We ran r2SCAN+rVV10 on a Si atom (in C3H9Si; bonded to 3 C, and to O of the surface) of reacted SiMe3Cl (split into C3H10OSi (with OH from the slab, with no bond to the surface) and Cl (on Zn)) on hydroxylated wurtzite ZnO(10-10), with 3.0 terminal OH, 3.0 bridging OH and 3.0 H2O per nm² (coverage 0.75 per nm²) (remark: other products may be lower) and found that its shortest Si–C bond length is 1.86 angstrom, its maximum bond distance r_max(Si–C) is 1.87 angstrom, its length of the Si-O bond to the substrate is 1.68 angstrom and its z coordinate relative to the highest non-hydrogen atom of the slab without adsorbate is 2.3 angstrom.